First-principles data

r2SCAN meta-GGA gives ZrCu<sub>4</sub>Ag [F-43m] an elastic stiffness constant C<sub>11</sub> of 232 GPa, an elastic stiffness constant C<sub>12</sub> of 112 GPa and an elastic stiffness constant C<sub>44</sub> of 76.1 GPa.
r2SCAN meta-GGA gives Sc4AgAl3 [I4/mmm] a Drude plasma energy ħΩ_p of 3.31 eV, an rms band velocity at the Fermi level of 3.71 ×10⁵ m/s, a product of electrical resistivity ρ and carrier mean free path λ of 18.2 ×10⁻¹⁶ Ω m², an ω<sub>p</sub>,min of 3.24 eV, a maximum plasma frequency of 3.34 eV and a figure of merit ρλ along the optimal transport axis of 17.8 ×10⁻¹⁶ Ω m².
r²SCAN+U+rVV10 predicts that K3Mn2I2Cl5 [I4/mmm] has a formation energy of -1.8 eV/atom.
r²SCAN+rVV10 shifted to the HSE06 gap gives C<sub>26</sub>H<sub>16</sub>N<sub>8</sub>O<sub>4</sub> [P-1] a refractive index n (λ → ∞) of 2.19, a high-frequency dielectric constant of 4.81, an optical constant n at 589 nm of 2.81, a Δn (long-wavelength limit) of 0.931, an optical birefringence at 589 nm of 1.662 and a photon energy at which the direct absorption coefficient reaches 1 μm⁻¹ of 2.29 eV.
r2SCAN meta-GGA predicts that La<sub>2</sub>YAu [P4mm] has a Drude plasma energy ħΩ_p of 2.96 eV, an rms band velocity at the Fermi level of 3.40 ×10⁵ m/s, a product of electrical resistivity ρ and carrier mean free path λ of 20.7 ×10⁻¹⁶ Ω m², an ω<sub>p</sub>,min of 1.00 eV, a maximum plasma frequency of 3.56 eV and a figure of merit ρλ along the optimal transport axis of 14.6 ×10⁻¹⁶ Ω m².
r2SCAN meta-GGA predicts that CoSn2 [C2/m] has a shear modulus of 30.9 GPa, a Young's modulus of elasticity of 79.0 GPa, a Poisson ratio of 0.28, a ρ of 8.04 g/cm^3, a bulk modulus B of 54.9 GPa and a universal elastic anisotropy (A<sub>U</sub>) of 2.5.
r2SCAN meta-GGA predicts that La<sub>3</sub>Pt<sub>4</sub>Al<sub>4</sub> [Immm] has a Drude plasma energy ħΩ_p of 3.36 eV, an rms band velocity at the Fermi level of 4.51 ×10⁵ m/s, a product of electrical resistivity ρ and carrier mean free path λ of 21.1 ×10⁻¹⁶ Ω m², an ω<sub>p</sub>,min of 2.82 eV, a maximum plasma frequency of 3.99 eV and a figure of merit ρλ along the optimal transport axis of 15.6 ×10⁻¹⁶ Ω m².
r²SCAN+rVV10 predicts that In2AlSe4 [I-42m] has a minimum aluminum–selenium bond distance d<sub>min</sub> of 2.40 Å and a minimum indium–selenium bond distance d<sub>min</sub> of 2.69 Å.